DFT results

formula  case  method  remark  nuclear quadrupole coupling constant C_Q of ¹⁷O [MHz]  η (EFG)
InGaZnO4 (amorphous, low density, 5.24 g/cm³)  O atom (bonded to 1 In and 2 Ga; 3.26 Å from the defect) at interstitial H (charge -1; as a hydroxyl; nearest metals Ga at 2.4 Å, Zn at 2.5 Å, Zn at 2.5 Å, In at 2.6 Å and In at 3.1 Å)  r²SCAN  such values missed their lab check; a learned potential made the glass; metals trap two of the electrons, and in HSE06 such forms are almost never as stable as charge +1; includes a lasting rearrangement of the glass  5.53  0.08